monoclinic CoAgSn4 (C2/c) was studied in r2SCAN, where its formation energy equals 0.1 eV/atom.
KNa2Ag3Cl6 (C2/m) was studied in r²SCAN+rVV10, where its nearest neighbours (Ag–Cl) equals 2.69 Å, its nearest neighbours (Na–Cl) equals 2.77 Å and its nearest neighbours (K–Cl) equals 2.96 Å.
Within HSE06, RbKCl2 (R-3m) is found to have a calculated band gap of 6.5 eV.
Within r2SCAN, orthorhombic GaV2S4 (Imm2) is found to have a band centre from the Fermi level (filled shells, S 3p) of -3.83 eV.
MgGa2O4 (R3m) was studied in r2SCAN, where its electrons per atom (filled shells, Ga 4s) equals 0.5, its band centre from the valence band top (filled shells, Ga 4s) equals -5.25 eV, its electrons per atom (filled shells, Ga 4p) equals 0.7, its band centre from the valence band top (filled shells, Ga 4p) equals -3.20 eV, its electrons per atom (filled shells, O 2p) equals 5.1 and its band centre from the valence band top (filled shells, O 2p) equals -2.00 eV.
Within r2SCAN, hexagonal ZrCu2 (P6/mmm) is found to have an absorption of a small sphere in water (400 to 700 nm) of 16 μm²/μm³ and an absorption of a small sphere in water (700 to 1350 nm) of 3.6 μm²/μm³.
PdAgGa4 (Fddd) was studied in r2SCAN, where its resistivity times mean free path along worst axis equals 12.7 ×10⁻¹⁶ Ω m².
Within HSE06, monoclinic C6H6Cl2FeN2S2 (C2/c) is found to have a calculated band gap of 3.0 eV.
Within r2SCAN, rhombohedral Pt3Cu (R-3m) is found to have a states at the Fermi level per eV per atom of its element (Pt 5d) of 1.23 and a states at the Fermi level per eV per atom of its element (Cu 3d) of 0.38.
Within r²SCAN+rVV10, monoclinic Tl2In2SnCl6 (C2/m) is found to have an energy above hull of 110 meV/atom, a cohesive energy of 3.02 eV/atom, a density of 4.49 g/cm³ and a formation energy with spin-orbit coupling of -1.039 eV/atom.
Within r²SCAN+U, InTiF4 (C2/c) is found to have a quadrupole coupling size (Ti) of 32.7 MHz and a highest NQR line (Ti) of 7.00 MHz.
Ba2TeO5 (C2/c) was studied in r²SCAN with spin–orbit coupling, where its valence spin splitting equals 0.00 meV, its valence spin splitting coefficient α equals 0.00 eV Å, its conduction spin splitting equals 0.00 meV and its conduction spin splitting coefficient α equals 0.00 eV Å.
monoclinic CsK2Mn(PO4)2 (C2/m) was studied in r²SCAN+U shifted to the HSE06 gap, where its refractive index at long wavelengths equals 1.73, its electronic permittivity equals 3.00, its refractive index at 589 nm equals 1.77, its birefringence at long wavelengths equals 0.131, its birefringence at 589 nm equals 0.175 and its Abbe number equals 19.
Y6As5Se (C2/m) was studied in r2SCAN, where its band centre from the Fermi level (filled shells, Se 4p) equals -4.54 eV.
monoclinic Ce2NpHfN6 (P21/c) was studied in r2SCAN, where its electron effective mass equals 46.00 m_e.
monoclinic Ba7B4Se13 (C2/c) was studied in r²SCAN+rVV10, where its elastic constant (C11) equals 61.4 GPa, its elastic constant (C12) equals 19.2 GPa, its elastic constant (C13) equals 19.5 GPa, its elastic constant (C22) equals 56.0 GPa, its elastic constant (C23) equals 19.8 GPa and its elastic constant (C33) equals 64.7 GPa.